Simulation summary

At the hybrid DFT (HSE06) level, a (001) slab of AgBS2 (thickness ≈ 9 Å, indices referred to the ordered cell, Se substituted for the outermost S) shows a calculated band gap Eg of 2.69 eV.

At the HSE12 level, a (010)-oriented BaTeI surface (#71) (16.2-Å-thick slab) shows a calculated band gap Eg of 2.17 eV.

According to hybrid DFT (HSE06), a (100)-oriented CsKS surface (#129) (7.6-Å-thick slab) has a calculated band gap Eg of 2.20 eV.

At the MS1 level, Ti3Cr3Si2 (R32) shows a calculated band gap Eg of 0.00 eV.

According to r2SCAN+rVV10, an atomically thin sheet of GeO (germanium(II) oxide) (#44) (layer count 1) has a calculated band gap Eg of 3.23 eV.

According to N12, a (110)-oriented InCu3O2 surface (#64) (9.2-Å-thick slab) has a calculated band gap Eg of 0.67 eV.

At the r2SCAN-L level, an atomically thin sheet of In2S3 (indium(III) sulfide) (#36) (2-layer) shows a calculated band gap Eg of 1.93 eV. Experimentally, bulk In2S3 (β, I41/amd) has a band gap of 2.0 eV.

According to SCAN0, Sc5AgS8 (#216) has a calculated band gap Eg of 3.39 eV.

At the DFT (r2SCAN) level, the (110) surface of MgNb2Rh3 (P4/mmm) (6.2 Å film) shows a calculated band gap Eg of 0.00 eV.

According to hybrid DFT (HSE06), Pd2As3N (#4) has a calculated band gap Eg of 0.00 eV.

According to hybrid DFT (HSE06), CdHg6SeTe2S4 (#8) has a calculated band gap Eg of 0.00 eV.

According to hybrid DFT (HSE06), Ni5S8 (#12) has a calculated band gap Eg of 0.00 eV.

According to r2SCAN+SOC, a (100)-oriented SrMg2AuGa surface (#107) (6.6-Å-thick slab) has a calculated band gap Eg of 0.00 eV.

At the hybrid DFT (HSE06) level, a (0001) slab of Zr2CuZn6 (thickness ≈ 11 Å, indices referred to the ordered cell, Ag substituted for the outermost Zn) shows a calculated band gap Eg of 0.00 eV.

At the optB86b-vdW level, Pd10ZnAg (C2/m) shows a calculated band gap Eg of 0.00 eV.

According to DFT (LDA), an atomically thin sheet of ZrSHCl (#160) (2-layer) has a calculated band gap Eg of 0.80 eV.

According to vdW-DF, LaIrAl2 (#160) has a calculated band gap Eg of 0.00 eV.

According to PBEsol+D3, a (101)-oriented Ga2SnBi2 surface (#139) (7.5-Å-thick slab) has a calculated band gap Eg of 0.00 eV.

According to DFT (LDA), the (001) surface of AlSn4 (Ccce) (6.6 Å film) has a calculated band gap Eg of 0.00 eV.

According to HISS, the (010) surface of CsTlTeSe2 (C2/m) (8.1 Å film) has a calculated band gap Eg of 0.62 eV.

At the HISS level, a (110)-oriented Cr2Ta2C3 surface (#12) (8.6-Å-thick slab) shows a calculated band gap Eg of 0.00 eV.

According to WC, Ca2Ir2In (#127) has a calculated band gap Eg of 0.00 eV.

According to rVV10, an atomically thin sheet of KOsOBr4 (#12) (layer count 1) has a calculated band gap Eg of 0.00 eV.

At the DFT (LDA) level, the (110) surface of Sc3Pd2Zn (P4/mmm) (4.7 Å film) shows a calculated band gap Eg of 0.00 eV.